Computed values

formula	method	new Ni–N bond length in the first product [angstrom]	first-product Mayer bond order for the newly created Ni–N bond	Hirshfeld stockholder charge on the first product's nickel atom [e]	H-C distance (new bond, second product) [angstrom]	H–C Mayer bond order in the second product (new bond)
gas-phase proton-transfer reaction Ni(CH2CHCH2)2 + N2H4 → Ni(CH2CHCH2)(NH2NH) + CH3CHCH2	ωB97X-D3(BJ)	1.85	1.30	0.09	1.10	0.96